{"formula": "monoclinic RhSnTe4", "sg": "C2/m, monoclinic", "xc": "r²SCAN+rVV10", "average interband ε₂ between 800 and 2500 nm": 15}
{"formula": "tetragonal ordered BaIn0.5Ga2Al1.5", "sg": "P-4m2, tetragonal", "xc": "r2SCAN meta-GGA", "average interband ε₂ between 800 and 2500 nm": 25}
{"formula": "tetragonal TiRhPtZn", "sg": "I-4m2, tetragonal", "xc": "r2SCAN meta-GGA", "average interband ε₂ between 800 and 2500 nm": 19}
{"formula": "tetragonal ZrPt2Cu", "sg": "P4/mmm, tetragonal", "xc": "r2SCAN meta-GGA", "average interband ε₂ between 800 and 2500 nm": 11}
{"formula": "tetragonal WPt2Zn", "sg": "P4/mmm, tetragonal", "xc": "r2SCAN meta-GGA", "average interband ε₂ between 800 and 2500 nm": 41}
{"formula": "orthorhombic Y6AuZn5", "sg": "Cmmm, orthorhombic", "xc": "r2SCAN meta-GGA", "average interband ε₂ between 800 and 2500 nm": 21}
{"formula": "hexagonal TmFe6Sn6", "sg": "P6/mmm, hexagonal", "xc": "r2SCAN meta-GGA", "average interband ε₂ between 800 and 2500 nm": 36}
{"formula": "orthorhombic VPd6Pt2", "sg": "Fmmm, orthorhombic", "xc": "r2SCAN meta-GGA", "average interband ε₂ between 800 and 2500 nm": 80}
{"formula": "Mn3CrTe4", "sg": "P-3m1", "xc": "r2SCAN meta-GGA", "average interband ε₂ between 800 and 2500 nm": 7.2}
{"formula": "tetragonal Au2AgIn", "sg": "I-4m2, tetragonal", "xc": "r2SCAN meta-GGA", "average interband ε₂ between 800 and 2500 nm": 42}
{"formula": "orthorhombic TaMnCoIr", "sg": "Pmmm, orthorhombic", "xc": "r2SCAN meta-GGA", "average interband ε₂ between 800 and 2500 nm": 20}
{"formula": "Ca5GaAl4Si5", "sg": "P-6m2", "xc": "r2SCAN meta-GGA", "average interband ε₂ between 800 and 2500 nm": 13}
{"formula": "orthorhombic Ba2Rh5Ge4", "sg": "Fmmm, orthorhombic", "xc": "r2SCAN meta-GGA", "average interband ε₂ between 800 and 2500 nm": 31}
{"formula": "hexagonal Zr3Ti2Sn3", "sg": "P6_3/mcm, hexagonal", "xc": "r2SCAN meta-GGA", "average interband ε₂ between 800 and 2500 nm": 27}
{"formula": "tetragonal ThGa2", "sg": "I4_1/amd, tetragonal", "xc": "r2SCAN meta-GGA", "average interband ε₂ between 800 and 2500 nm": 37}
{"formula": "orthorhombic Sc6Zn5Ga", "sg": "Cmmm, orthorhombic", "xc": "r2SCAN meta-GGA", "average interband ε₂ between 800 and 2500 nm": 11}
{"formula": "tetragonal Ta2FeCo9", "sg": "P4/mmm, tetragonal", "xc": "r2SCAN meta-GGA", "average interband ε₂ between 800 and 2500 nm": 46}
{"formula": "tetragonal La2Ir4AuSb3", "sg": "P-4m2, tetragonal", "xc": "r2SCAN meta-GGA", "average interband ε₂ between 800 and 2500 nm": 29}
{"formula": "tetragonal Hf2NbBi", "sg": "P4/mmm, tetragonal", "xc": "r2SCAN meta-GGA", "average interband ε₂ between 800 and 2500 nm": 28}
{"formula": "Sr3Mg3Ga8", "sg": "Immm", "xc": "r2SCAN meta-GGA", "average interband ε₂ between 800 and 2500 nm": 29}
{"formula": "tetragonal MgTa2Ir3", "sg": "P4/mmm, tetragonal", "xc": "r2SCAN meta-GGA", "average interband ε₂ between 800 and 2500 nm": 30}
{"formula": "rhombohedral La3Ni8Zn", "sg": "R3m, rhombohedral", "xc": "r2SCAN meta-GGA", "average interband ε₂ between 800 and 2500 nm": 46}
{"formula": "orthorhombic Pd8In2P", "sg": "Immm, orthorhombic", "xc": "r2SCAN meta-GGA", "average interband ε₂ between 800 and 2500 nm": 38}
{"formula": "tetragonal Co2Pt3", "sg": "I4/mmm, tetragonal", "xc": "r2SCAN meta-GGA", "average interband ε₂ between 800 and 2500 nm": 47}